Calculated properties

[RPBE on rescaled r²SCAN geometries] copper (Cu) (Fm3̄m), Mo_Cu–P_Cu defect pair, 108-site supercell, 4.46 Å apart, on lattice sites 4.37 Å apart, sharing 2 host neighbours (remark: the same calculation in r2SCAN missed its lab check on indium's pairs in Cu and Ag): binding energy of the complex (positive if association is favoured) = 0.094 eV
[RPBE//r²SCAN+rVV10] a rearranged form of hydroxylated hexagonal La2O3(0001), with OH, after adsorbing 0.8 HF per nm², 1.20 nm² cell (remark: a rebuilt layer, which a real surface needn't reach): shift of the vacuum level from the unmodified surface, relative to the potential deep in the slab = 0.10 eV
[r²SCAN+rVV10 on rev-vdW-DF2 geometries] Y/1H-NbS₂ free-standing monolayer with one S2 double vacancy, both S atoms of a column removed (one Y atom) (remark: this method missed its lab check; noisy, as this method makes the sheet falsely magnetic): energy at the penetration transition state, referenced to the free atom = -4.63 eV, transition-state energy for passing through the sheet, relative to an adatom on the pristine sheet = 2.39 eV
[r²SCAN on r²SCAN+rVV10 geometries] clean CoSi₂(111) with the surface stacking sequence Si/Co/Si, surface Si atom (bonded to 3 Co and 2 Si, and to N and Sn of the adsorbate; 0.1 Å above the adsorbate-free surface's top heavy atom) beside reacted Sn(NMe2)4 (split into C6H18N3Sn (on Co and Si) and C2H6N (on Si)), coverage 0.91 per nm² (remark: other products may be lower): Q_Bader of Si (ground state) = 0.93 e, Bader charge of Si with the core hole (hole charge included) = 0.04 e
[detailed balance with unit sticking on rev-vdW-DF2] Ru(acac)2(CO)2 adsorbed on Al-terminated RuAl(100), acac: acetylacetonate (remark: this method missed its lab check on binding energies): log10 of the thermal desorption rate constant k_des in s⁻¹ at 200 °C = -21.2, log10 of the thermal desorption rate constant k_des in s⁻¹ at 300 °C = -13.6, log10 of the thermal desorption rate constant k_des in s⁻¹ at 400 °C = -8.3
[r²SCAN+rVV10] non-polar orthorhombic (Pbcn) HfO2 with Zr on 25% of the cation sites, with the dopants filling adjacent cation planes in turn, normal to the polar phase's c axis, stress-free, Hf24Zr8O64 cell: Zr effective coordination number = 5.8, average length of bonds to Zr = 2.095 Å, Hf effective coordination number = 5.9, average length of bonds to Hf = 2.082 Å, O effective coordination number = 2.9, average length of bonds to O = 2.085 Å
[harmonic transition-state theory on optB88-vdW//rev-vdW-DF2] dissociation of adsorbed CHNH₂ into adsorbed CNH₂ and H on Mo(110) (remark: the same calculation in rev-vdW-DF2 missed its lab check on barriers): log10 of the forward rate coefficient in s⁻¹ at 200 °C = 10.2, log10 of the forward rate coefficient in s⁻¹ at 300 °C = 10.8, log10 of the forward rate coefficient in s⁻¹ at 400 °C = 11.2, log₁₀(k_−1/s⁻¹), reverse step, per site with θ = 1 for each reacting adsorbate, T = 300 °C = 5.3
[r²SCAN+rVV10] La-doped monoclinic ZrO₂ (P21/c) with La on 12.5% of cation sites and charge-compensating vacancies on 3.12% of O sites, clamped to the polar phase's (001) plane at +2% biaxial strain, in its own lowest orientation, one quasi-random Zr28La4O62 cell: volumetric mass density = 5.845 g/cm³, effective polar-mode frequency = 320 cm-1